LAK on r²SCAN geometries predicts that a Zn atom (neighbours O at 1.92, 1.97, 1.99 and 2.03 Å; H at 2.02 Å; nearest metal Zn at 2.94 Å; 2.02 Å from the defect) at interstitial H (charge 0; as H on metal; nearest metals Zn at 1.8 Å, Zn at 2.0 Å, In at 2.4 Å, Zn at 2.6 Å and In at 3.0 Å) in amorphous In-Ga-Zn oxide (In:Ga:Zn = 1:1:4) (remark: a learned potential made the glass; the structure isn't a minimum in HSE06; this form is never the stable one in HSE06) has a s-orbital spin population in the atom's PAW sphere of -0.005 electrons, a p contribution to the atom's net spin in its projector augmented-wave (PAW) sphere of -0.003 electrons and a l = 2 spin population in the atom's PAW augmentation sphere of 0.039 electrons.
HISS predicts that vacant N site near the junction of Si<sub>2</sub>N<sub>2</sub>O with the (001) surface of Si (0.4 Å into the Si from interface 2, at a site bonded to 3 Si, Fermi level at the VBM of Si, against N2 molecules) (remark: one site in one model; not checked against measurements) has a ΔH<sub>f</sub> (q = +3) of 2.17 eV, a ΔH<sub>f</sub> (q = +1) of 1.32 eV, a ΔH<sub>f</sub> (q = 0) of 2.96 eV and a ΔH<sub>f</sub> (q = -1) of 4.32 eV.
r²SCAN with HSE06 band edges gives O at the F position in rutile MgF<sub>2</sub> (space group P4<sub>2</sub>/mnm, no. 136) (growth conditions chosen to minimise the dopant's formation energy, chemical potentials of -1.1 eV (O) and -3.34 eV (F) referenced to the elements) (remark: not checked against measurements) a defect formation energy of the +1 charge state for E<sub>F</sub> at the valence band edge of 0.32 eV, a defect formation energy of the 0 charge state for E<sub>F</sub> at the valence band edge of 1.72 eV, a defect formation energy of the -1 charge state for E<sub>F</sub> at the valence band edge of 6.88 eV and a defect formation energy E^f for a mid-gap Fermi level of 1.72 eV.
r²SCAN+rVV10 gives a neutral Mg atom on Ga's site in clean (10-10) face of GaN (surface supercell of 1.32 nm²) (remark: a carrier lies partly on the slab's underside) a Bader charge of the Mg atom (in the top atomic layer) of 1.70 e, a Bader charge of the Mg atom (in the second atomic layer) of 1.70 e, a Bader charge of the Mg atom (in the third atomic layer) of 1.69 e, a Bader charge of the Mg atom (in the fourth atomic layer) of 1.69 e and a Bader charge of the Mg atom (in the sixth atomic layer) of 1.69 e.
ωB97X-D3(BJ) predicts that gaseous Ta(SH) (name: (sulfanyl)tantalum) (remark: a ground state's spin is unsure) has a harmonic normal-mode frequency no. 1 of 3 counted from the lowest of 394 cm-1, a harmonic normal-mode frequency no. 2 of 3 counted from the lowest of 559 cm-1 and a harmonic normal-mode frequency no. 3 of 3 counted from the lowest of 2655 cm-1.
r²SCAN+rVV10 predicts that the reaction MoCl5 → MoCl4* + Cl* at a full inhibitor layer of dichlorodimethylsilane (bound by SiMe2Cl2 + H* → SiC2H6Cl* + HCl; 3.6 per nm²) on amorphous Al<sub>2</sub>O<sub>3</sub> with 7.2 OH/nm² (supercell area of 1.11 nm²) (remark: not checked against measurements; a surface atom is drawn up, over an unknown barrier; an inhibitor lifts off the surface, over an unknown barrier; includes a rearrangement of the surface; one patch of a glass that a learned potential made; other bonds change too; the slab has a lower form; the top may be a constrained point on the way into the layer) has an apparent activation energy relative to the separated reactants of 3.03 eV and an increase in TS energy caused by the inhibitor, relative to the uninhibited surface, each at its best site of 4.79 eV.
r²SCAN on HSE06 geometries predicts that a native N interstitial in wurtzite GaN (charge +1, spin 1, about Cs symmetry, nucleus: Ga with 4 N at 1.90 to 1.96 Å, 1.96 Å from the atom with the most spin, mean of 3 alike) (remark: the isotropic part lacks core polarization; in a test radical the isotropic part was over 25% off the all-electron value) has an A<sub>iso</sub>(⁶⁹Ga) of 55.1 MHz and a b(⁶⁹Ga) (axial hf term, A∥ = a + 2b) of 10.7 MHz.
RPBE + Boltzmann transport gives Al<sub>2</sub>CuMg (space group Cmcm, no. 63) (remark: the same calculation in r2SCAN missed its lab check) a ρ<sub>ph</sub> along the a axis at 373 K of 7.77 uOhm cm, an electron-phonon resistivity at 373 K along [010] of 12.0 uOhm cm, an electrical resistivity due to phonon scattering at 373 K, current along c of 7.21 uOhm cm and a directionally averaged electron-phonon resistivity at 373 K of 8.55 uOhm cm.